HSE06 hybrid DFT gives rhombohedral MgBi2Se4 in R-3m a calculated least direct gap of 1.20 eV.
r²SCAN+rVV10 gives cubic Zn3HgTe4 in P-43m a calculated least direct gap of 1.13 eV.
HSE06 hybrid DFT gives chalcopyrite copper gallium telluride in I-42d a calculated least direct gap of 1.38 eV. Experimentally, it has a band gap of 1.23 eV (chalcopyrite).
HSE06 hybrid DFT predicts that monoclinic CdCu2GeTeSe3 in Cm has a calculated least direct gap of 0.79 eV.
HSE06 hybrid DFT gives orthorhombic ZrGe2O6 in Pbcn a calculated least direct gap of 4.87 eV and a calculated band gap with spin-orbit coupling of 4.87 eV.
r²SCANh predicts that triclinic WBi14O24 in P1 has a calculated least direct gap of 3.93 eV, a calculated band gap with spin-orbit coupling of 3.54 eV, a density of 8.71 g/cm³ and an energy above competing phases of 6 meV/atom.
HSE06 hybrid DFT predicts that orthorhombic Y2Se2S in Immm has a calculated least direct gap of 2.38 eV.
HSE06+D3 predicts that cadmium germanium phosphide chalcopyrite has a calculated least direct gap of 1.95 eV, a calculated band gap with spin-orbit coupling of 1.94 eV, a density of 4.74 g/cm³ and an energy above competing phases of -30 meV/atom. In experiments on it, the band gap is 1.8 eV (0 K), the band gap is 1.8 eV and the density is 4.48 g/cm³ (chalcopyrite).
HSE06 hybrid DFT gives tetragonal Sn2GeSi in I-42d a calculated least direct gap of 0.59 eV.
HSE06 hybrid DFT gives orthorhombic Zn2SrO3 in Immm a calculated least direct gap of 3.62 eV, a calculated band gap with spin-orbit coupling of 2.98 eV, a density of 5.96 g/cm³ and an energy above competing phases of 45 meV/atom.
r2SCAN meta-GGA gives hexagonal Al2C in P6_3/mmc a calculated least direct gap of 0.87 eV.
HSE06 hybrid DFT predicts that orthorhombic C4N6 in Cmce has a calculated least direct gap of 3.10 eV.